PuH3 (P63/mmc): theory against experiment

Lattice constant a: expt.: 3.78 Å (PuH3 type, hexagonal) | calculated: PBEsol 3.674 Å
Lattice constant c: expt.: 6.76 Å (PuH3 type, hexagonal) | calculated: PBEsol 6.542 Å
Density: expt.: 9.61 g/cm³ (PuH3 type, hexagonal, X-ray) | calculated: PBEsol 10.73 g/cm³